LaMg9Ni3 (space group C2/m, #12)
functional: r2SCAN
worst-axis resistivity scaling figure of merit ρ_0 × λ: 21.5 ×10⁻¹⁶ Ω m²